First-principles data

[DFT (r2SCAN)] underdense amorphous InGaZnO4 of density 5.24 g/cm³, Ga atom (neighbours O at 1.82, 1.84, 1.87 and 1.89 Å; nearest metal Ga at 3.14 Å; 4.43 Å from the defect) at an O vacancy (charge +1; the missing O was bonded to 1 In, 1 Ga and 1 Zn; nearest metals Ga at 1.6 Å, Zn at 2.4 Å, In at 3.3 Å, Zn at 3.3 Å and Zn at 3.4 Å) (remark: a learned potential made the glass; this form is never the stable one in HSE06): s-orbital spin population in the atom's PAW sphere = 0.004 electrons, atomic p spin population (PAW sphere) = 0.004 electrons, d-orbital spin population in the atom's PAW sphere = 0.001 electrons